Simulation summary

Within PBEsol, the band of the rock of CH3 bonded to Si (mixed with the wag of SiH2 bonded to C and Si; 2 modes per cell) at the reacting site after the step SiH3CH3(g) → SiH2CH3* + H* (at an adatom and the nearest rest atom (bare Si and bare Si)) on clean Si(111)-2×2 with adatoms (1.5 nm² cell) (remark: the product may have lower forms) is found to have a harmonic vibrational frequency (intensity-weighted average) of 832 cm⁻¹. Within rev-vdW-DF2, the band of the O-C stretch of CH3 bonded to O (mixed with the bend of OH bonded to two Al and Hf; one mode per cell) at the reacting site after the step O-H* + Hf(MeCp)2Me(OMe) → O-Hf(MeCp)2(OMe)* + CH4 on hydroxylated α-Al2O3(0001), with 15.3 bridging OH per nm² (1.4 nm² cell) (remark: such values missed their lab check in r2SCAN+rVV10; the product may have lower forms) is found to have a harmonic vibrational wavenumber ν̃ of 1100 cm⁻¹.